When a Si₂Ge≡Ge• centre near the SiO2/relaxed Si0.25Ge0.75(001) interface (1.4 Å into the Si0.25Ge0.75 from interface 1, total charge 0, reaction: Ge• + HF → Ge-F + H) is calculated with r2SCAN+rVV10 (remark: one path at one site in one model; not checked against measurements), the ΔE_rxn (separated reactants → separated products) is 1.17 eV.
We ran LC-ωPBE on a Si dangling bond (backed by three Si, a centre of the Pb family) near the interface of Si4O5N2 on Si(001) (0.9 Å into the Si from interface 1, total charge 0, reaction: Si• + HF → Si-F + H) (remark: one path at one site in one model; an end point may not be fully relaxed; not checked against measurements) and found that its ΔE_rxn (separated reactants → separated products) is 0.66 eV.
We ran r²SCAN on a Si dangling bond (backed by two Si and one O) near the interface of SiO2 on Si(001) (1.2 Å into the Si from interface 1, total charge 0, reaction: Si• + H2 → Si-H + H) (remark: one path at one site in one model; the same calculation in HSE06 missed its lab check) and found that its ΔE_rxn (separated reactants → separated products) is 1.02 eV.
We ran RPBE on a germanium dangling bond with three silicon neighbors near the interface between SiO2 and relaxed Si0.75Ge0.25(001) (0.5 Å into the Si0.75Ge0.25 from interface 2, total charge 0, reaction: Ge• + HCl → Ge-Cl + H) (remark: one path at one site in one model; not checked against measurements) and found that its ΔE_rxn (separated reactants → separated products) is 1.76 eV.
When an undercoordinated Si atom with two Si neighbours and one O neighbour near the interface of a La-doped HfO2/SiO2 stack on Si(001) (0.5 Å into the Si from interface 1, the upper (001) face of Si against SiO2, total charge 0, reaction: Si• + H2 → Si-H + H) is calculated with HSE (remark: one path at one site in one model; may include a change elsewhere in the stack; this method missed its lab check), the ΔE_rxn (separated reactants → separated products) is 0.89 eV.
When a dangling bond on a Ga atom back-bonded to two Sb and one O, near the interface between Al2O3 and GaSb(001) terminated by Ga (0.2 Å into the GaSb from interface 1, the upper cation-terminated (001) face of GaSb against Al2O3, total charge 0, reaction: Ga• + H2 → Ga-H + H) is calculated with HSE (remark: one path at one site in one model; not checked against measurements), the ΔE_rxn (separated reactants → separated products) is 1.63 eV.
We ran HISS on a Si₂Ge≡Si• defect at the SiO2/Si0.5Ge0.5(001) interface, Si0.5Ge0.5 pseudomorphic to Si (0.8 Å into the Si0.5Ge0.5 from interface 2, total charge 0, reaction: Si• + H2 → Si-H + H) (remark: one path at one site in one model; the same calculation in HSE06 missed its lab check) and found that its ΔE_rxn (separated reactants → separated products) is 1.08 eV.
We ran r2SCAN+rVV10 on the •Si≡Si3 defect near the Al2O3/Si(001) interface (0.5 Å into the Si from interface 2, the lower (001) face of Si against Al2O3, total charge 0, reaction: Si• + HF → Si-F + H) (remark: one path at one site in one model; an end point may not be fully relaxed; not checked against measurements) and found that its ΔE_rxn (separated reactants → separated products) is 0.03 eV.
We ran RPBE on a dangling bond of As3≡Ga• type near the GaAs(110)/HfO2 interface (1.0 Å into the GaAs from interface 1, the upper (110) face of GaAs against HfO2, total charge 0, reaction: Ga• + H2 → Ga-H + H) (remark: one path at one site in one model; not checked against measurements) and found that its ΔE_rxn (separated reactants → separated products) is 1.73 eV.